Simulation summary

triclinic (N2S3)(HSO4) (space group P-1); r2SCAN+D4; density 2.26 g/cm³; energy above competing phases 192 meV/atom
orthorhombic K2PtSe2 (space group Immm); HSE06; calculated band gap 1.99 eV